crystal	space group	system	method	remark	defect formation energy [eV]
K2WCl6	Fm-3m	neutral K vacancy, 36-atom cell, from the pure elements	MACE-MPA-0 (machine-learned potential)	-	2.85
LiOH	P4/nmm	neutral H interstitial, 48-atom cell, from the pure elements	PBEsol+D3(BJ)	doubtful: it includes the strain energy of another functional's geometry	1.94
MgZn₃O₄	P3m1	neutral O monovacancy (site 4 of 4), 32-atom cell, from the pure elements	SevenNet-l3i5 (machine-learned potential)	-	4.18
beta-Si3N4	P63/m	neutral H interstitial, 28-atom cell, Si-rich	PW91	doubtful: it includes the strain energy of another functional's geometry	3.73
Nb₃MoS₄Se₄	Pm	neutral Se monovacancy (site 2 of 4), 24-atom cell, from the pure elements	PET-OMat-S (machine-learned potential)	doubtful: it includes the strain energy of another functional's geometry	2.81
MgGeN₂	P3m1	neutral N monovacancy (next to 1 Ge and 3 Mg), 36-atom cell, from the pure elements	PET-OMat-S+D3(BJ) (machine-learned potential)	-	1.33
β-Li₃N	P6₃/mmc	neutral H in an interstitial position, 24-atom cell, Li-rich	PBE+D3(BJ)	doubtful: it includes the strain energy of another functional's geometry	1.07
cubic Na₃SbSe₄	-	neutral Se monovacancy, 32-atom cell, from the pure elements	PBEsol	-	0.43
TaSiC₂	P3m1	neutral Si monovacancy (site 2 of 4), 48-atom cell, from the pure elements	PBEsol	-	6.67
ScGaN₂	R3̄m	neutral Sc on the Ga site, 28-atom cell, from the pure elements	PBE	doubtful: it includes the strain energy of another functional's geometry	-3.57
GeSi₃O₈	Cmmm	neutral Ge on the Si site (site 1 of 2), 48-atom cell, from the pure elements	SevenNet-0+D3(BJ) (machine-learned potential)	-	3.26
MnP₂GeSe₆	-	neutral Se on the P site in a sheet, 30-atom cell, from the pure elements	SevenNet-0 (machine-learned potential)	-	0.57
Pd₆ZnPb	P4/mmm	neutral Pd monovacancy (site 2 of 2), 32-atom cell, from the pure elements	PET-OMAD-S (machine-learned potential)	-	1.05
HfNb2CN2	P-3m1	neutral Nb-on-Hf antisite, 24-atom cell, from the pure elements	PBEsol	-	1.54
Zn₂SeTe	P4̄m2	neutral Te monovacancy, 32-atom cell, from the pure elements	PET-MAD-S 1.6 (machine-learned potential)	-	3.25
AlGaO₃	R3c	neutral Al on the Ga site, 40-atom cell, from the pure elements	r2SCAN	-	-3.03
Hf₃ZrO₈	I4̄2m	neutral O monovacancy (10-fold site), 24-atom cell, from the pure elements	MACE-MPA-0 (machine-learned potential)	-	5.78
GeSiS₄	I4̄	neutral native Si interstitial, 30-atom cell, from the pure elements	vdW-DF-cx	doubtful: it includes the strain energy of another functional's geometry	1.61
fluorite-type CoSi₂	-	neutral Si on the Co site, 24-atom cell, Si-rich	WC	doubtful: it includes the strain energy of another functional's geometry	0.47
InGa5N6	P3m1	neutral Ga vacancy (site 2 of 5), 36-atom cell, from the pure elements	LDA	doubtful: it includes the strain energy of another functional's geometry	8.29
tetragonal GeO₂	-	neutral native O interstitial, 48-atom cell, Ge-rich	r2SCAN	-	6.87
rutile-type SiO₂	-	neutral O monovacancy, 24-atom cell, Si-rich	r2SCAN	doubtful: it includes the strain energy of another functional's geometry	2.60
Pb₂SeTe	R3̄m	neutral Te on the Se site, 28-atom cell, from the pure elements	r2SCAN	doubtful: it includes the strain energy of another functional's geometry	0.59
HfZr₄N₅	I4/m	neutral N monovacancy (next to 1 Hf and 5 Zr), 30-atom cell, from the pure elements	MACE-MPA-0 (machine-learned potential)	-	3.06